Task: estimate the r2SCAN+rVV10 result for USi3 (Pm-3m) (+1% (001) biaxial strain).
Answer: density of states N(E) averaged over approximately E_F ± 0.2 eV 0.685 states/eV per atom, ⟨v_F⟩ 4.569 10⁵ m/s, E_strain 2.670 meV atom⁻¹ and average in-plane normal stress (+ tensile, − compressive) 2.654 GPa

Task: estimate the r2SCAN+SOC result for Cu2SnTe3 (Imm2) (+0.5% (010) biaxial strain).
Answer: mean atomic volume 28.9 Å³/atom

Q: What does DFT (r2SCAN) give for MnRhCoAl (F-43m)?
A: The enthalpy of formation is -0.59 eV per atom.

Q: What does DFT (PBEsol) give for WMo5N3 (P3m1) (+3% (0001) biaxial strain)?
A: The mean atomic volume is 12.1 Å³/atom.

Q: What does DFT (r2SCAN) give for CdCu7O8 (P3m1) (ε_biax = -1.5% in the (0001) plane, all other strains zero)?
A: The density of states N(E) averaged over approximately E_F ± 0.4 eV is 0.990 states/eV per atom, the E_strain is 5.096 meV atom⁻¹ and the average in-plane normal stress (+ tensile, − compressive) is -4.420 GPa.

Task: estimate the DFT (PBEsol) result for Zr2S3 (C2/m) (-1.5% uniaxial strain along [100]).
Answer: R(589 nm) 30.30 %, RI at 589 nm 1.868, imaginary refractive index (589 nm) 1.580, RI at 193 nm 2.244 and imaginary refractive index (193 nm) 2.026

Task: estimate the DFT (PBEsol) result for BaGdS2 (R-3m).
Answer: magnetic moment per atom 1.72 μB per atom

Q: What does PET-OMat-S (machine-learned potential) give for IrAsS (Pmn21)?
A: The softest optical mode frequency at q = 0 (negative if unstable) is 116.8 1/cm.